1. a-Ti48B12N40, melt-quench model: DFT-PBEsol (remark: some light atoms bonded to each other; a learned potential made the glass) characteristic distance from B to its nearest B neighbour 1.76 angstrom, typical B-to-nearest-N distance 1.89 angstrom, typical B-to-nearest-Ti distance 2.26 angstrom, characteristic distance from N to its nearest N neighbour 2.67 angstrom, typical N-to-nearest-Ti distance 1.99 angstrom, characteristic distance from Ti to its nearest Ti neighbour 2.75 angstrom
2. initially bare Cu(111), after adding 9.1 Cl per nm², one impact of a neutral 15 eV Ar atom, incident along the normal, aimed at a point 0.1 Å from the highest atom, which is Cl, on a line that passes 0.11 Å from Cl 1.6 Å above the top and 1.10 Å from Cu 0.4 Å below the top, slab at 0 K: r2SCAN molecular dynamics (remark: not checked against measurements; one trajectory, not a mean) KE of reflected Ar 1.02 eV, final-to-initial energy ratio of scattered Ar 6.8 %, outgoing angle of the reflected argon atom with respect to the surface normal 12 degrees, total scattering angle of reflected Ar with respect to the incident beam direction 168 degrees
3. dangling bond on a silicon atom with two Si and one O nearest neighbors, in the vicinity of the Al2O3/Si(001) interface, 0.6 Å into the Si from interface 2, the lower (001) face of Si against Al2O3, total charge 0, reaction: Si-H + HF → Si-F + H2: RPBE (remark: one path at one site in one model; not checked against measurements) Ea (forward) 0.46 eV, reverse energy barrier 1.56 eV, ΔE_rxn -1.10 eV
4. the reaction Ru(acac)2(CO)2* + O* → Ru(CH3C(O)CHC(CH2)O)(acac)(CO)2* + OH* on Ru(10-15) precovered with 5.9 O per nm², 1.69 nm² cell, acac: acetylacetonate: optB88-vdW//rev-vdW-DF2 (remark: the same calculation in rev-vdW-DF2 missed its lab check on clean surfaces' barriers; the layer rearranges into a higher form than its reference, and a lower one may exist; the search may have missed a lower arrangement of the layer) reaction barrier referenced to the separately adsorbed reactants 1.49 eV
5. θ-Al2O3 (space group C2/m), N atom occupying an O lattice site complexed with a H interstitial defect, charge -1, spin 1/2, on the O site with 3 Al at a mean 1.83 Å, about Cs symmetry, nucleus: N with 1 H at 1.09 Å and 3 Al at 1.80 to 1.91 Å, part of the defect, 1.09 Å from the atom with the most spin: PBEsol on HSE06 geometries (remark: this charge is never the stable one) isotropic ¹⁴N hfcc 45.6 MHz, ¹⁴N anisotropic hyperfine constant b (A∥ = a + 2b) 4.89 MHz, quadrupolar coupling constant CQ for nitrogen-14 2.03 MHz, spin-up minus spin-down electron count in the atom's Voronoi cell 0.097 electrons
6. gas-phase abstraction Rh(EtCp)(CO)2 + O → Rh(cyclo[C(CH2CH2)CHCHCHCH])(CO)2 + OH: transition-state theory with Eckart tunneling on ωB97M-V//ωB97X-D3(BJ) (remark: not checked against measurements; overstated, as the saddle lies below the reactants) log10 of the high-pressure-limit rate constant (cm³ molecule⁻¹ s⁻¹) at 100 °C -9.6, log10 of the high-pressure-limit rate constant (cm³ molecule⁻¹ s⁻¹) at 200 °C -10.1, log10 of the high-pressure-limit rate constant (cm³ molecule⁻¹ s⁻¹) at 300 °C -10.5, log10 of the high-pressure-limit rate constant (cm³ molecule⁻¹ s⁻¹) at 400 °C -10.7
7. hydroxylated hexagonal La2O3(0001), with 10.0 OH per nm², etch step HF(g) → F (on 1 La) + H (on 1 OH), with the surface's La-O parted (HF splitting its H-F bond, starting over La and O), 1.20 nm² slab model: r2SCAN+rVV10 (remark: the surface has many forms, and lower ones may exist; the surface is metastable, as it has a lower form; charges from the smooth valence density) total Bader charge Q of the gas-derived atoms in the adsorbed-product structure -0.13 e
8. amorphous Ga2O3, Ga atom (bonded to 4 O; 3.90 Å from the defect) at an O vacancy holding two H (charge +2; as one H on metal and a hydroxyl; the missing O was bonded to 3 Ga; nearest metals Ga at 1.8 Å, Ga at 1.9 Å, Ga at 2.3 Å, Ga at 3.0 Å and Ga at 3.7 Å): DFT (r2SCAN) (remark: such values missed their lab check; a learned potential made the glass) C_Q (e²qQ/h) of ⁷¹Ga 19.3 MHz, quadrupolar asymmetry parameter ηQ 0.32